tetragonal BaBiTe2F (No. 129) by HSE06 → calculated band gap 0.92 eV
triclinic C17H17N3O3 (No. 2) by HSE06 → calculated band gap 3.78 eV
monoclinic TaMo2Se6 (No. 12) by r2SCAN+rVV10 → calculated band gap 0.00 eV
rhombohedral SrPuBr6 (No. 148) by HSE06 → calculated band gap 2.10 eV
tetragonal GdYO2Te (No. 107) by HSE06 → calculated band gap 1.82 eV
Li2CdHfF8 (I-4) by r²SCAN → calculated band gap 6.71 eV
monoclinic NaWF6 (No. 12) by HSE06 → calculated band gap 2.10 eV
trigonal CsCr(SeO4)2 (No. 147) by HSE06 → calculated band gap 4.83 eV
Ba2SnS4 (Pna21) by HSE06 → calculated band gap 3.51 eV
tetragonal Ba5Au (No. 123) by r²SCAN → calculated band gap 0.00 eV
hexagonal Rh2Te (No. 189) by HSE06 → calculated band gap 0.00 eV [expt.: Rh2Te (phase not stated): band gap 0 eV (a metal, no gap)]
triclinic NiCr2O6 (No. 2) by r2SCAN+U → calculated band gap 1.36 eV
rhombohedral PbSnTe2 (No. 160) by HSE06 → calculated band gap 0.52 eV
monoclinic K2SiS3 (No. 12) by HSE06 → calculated band gap 3.78 eV
trigonal Cs3Na2NpCl9 (No. 164) by r2SCAN+rVV10 → calculated band gap 1.41 eV
orthorhombic Bi2SiO5 (No. 36) by HSE06 → calculated band gap 4.02 eV